Computed values

According to PBEsol, a large monolayer-high island on the (111) surface of cobalt disilicide (fluorite structure, unreconstructed, 0 K Wulff shape from the A step (close-packed, square microfacet), the B step (close-packed, triangular microfacet) and the open step along [112̄]) (remark: the same calculation in r2SCAN+rVV10 missed its lab check) has a ratio of the island's greatest width to its least of 1.06, a share of the island's perimeter (taken by the A step) of 12 %, a share of the island's perimeter (taken by the B step) of 52 % and a share of the island's perimeter (taken by the open step along [11-2]) of 36 %. At the RPBE on rescaled PBEsol geometries level, a large monolayer-high island on the (0001) surface of cobalt (P6₃/mmc, no. 194) (unreconstructed, 0 K equilibrium island shape from close-packed A- and B-type steps taken in turn and the open step running along [11̄00]) (remark: the same calculation in r2SCAN+rVV10 missed its lab check) shows a ratio of the island's greatest width to its least of 1.10, a share of the island's perimeter (taken by the close-packed steps (A and B in turn)) of 82 % and a share of the island's perimeter (taken by the open step along [1-100]) of 18 %.